r²SCAN gives Sc6As2PSe3 in C2/m, #12 an average volume per atom of 20 Å³/atom. r²SCAN gives KRbTlI3 in C2/c, #15 an average volume per atom of 46 Å³/atom. HSE06 predicts that ScLaAl2Si2 in P-3m1, #164 has an average volume per atom of 20 Å³/atom. PBEsol gives Pb2SnNbO6 in R3m, #160 an average volume per atom of 14 Å³/atom. LDA gives Ca3ZnO4 in Cmmm, #65 (uniaxial strain ε = -1.6% along [001]) an average volume per atom of 12 Å³/atom. rigid-ion Morse (force field) gives ordered Sr0.75Ca0.25O in Pm-3m, #221 an average volume per atom of 16 Å³/atom. LAK predicts that rock-salt lanthanum monoxide in Fm-3m, #225 (-3% (001) biaxial strain) has an average volume per atom of 17 Å³/atom. r2SCAN-L predicts that YPd2AlGa2 in P-3m1, #164 has an average volume per atom of 18 Å³/atom.